Task: estimate the r²SCAN+rVV10 result for monolayer 1T-HfSe2 (remark: a thin slab's edges, which may be those of its other face).
Answer: valence band maximum relative to the vacuum level -5.90 eV and conduction band minimum relative to the vacuum level -4.94 eV

Task: estimate the r²SCAN+rVV10 result for the etch step *RuO2 + *F → RuO2F(g) (the Ru is an adatom, and takes F from the terrace) on Ru(10-10) + 9.8 F nm⁻² (terrace) (surface unit cell of 0.92 nm²) (remark: r2SCAN+rVV10's magnetism here may be an artefact).
Answer: Bader charge of the reacting F atom at the transition state -0.63 e

Q: What does PBEsol on r²SCAN geometries give for substitutional Pd on the Ti site in amorphous TiB2 (site-averaged) (remark: not checked against measurements; a learned potential made the glass; some hops differ from the host atom's; sites were chosen for an easy hop of the host's atom)?
A: The Eb(solute–V_Ti), neighbouring pair, positive for attraction is 0.04 eV.

Q: What does PBEsol on r²SCAN+rVV10 geometries give for perovskite SrTiO3 with 4 Sr replaced by Ca and 4 Ti by Zr in a supercell of 8 formula units (stress-free P1 structure, one SQS configuration, axes of the pseudocubic cell with a ≤ b ≤ c) (remark: not checked against measurements)?
A: The average Born effective charge of Sr along the a axis is 2.45 e, the average Born effective charge of Sr along the b axis is 2.50 e, the mean Born effective charge Z*cc of Sr is 2.57 e, the average Born effective charge of Ca along the a axis is 2.48 e, the average Born effective charge of Ca along the b axis is 2.52 e and the mean Born effective charge Z*cc of Ca is 2.43 e.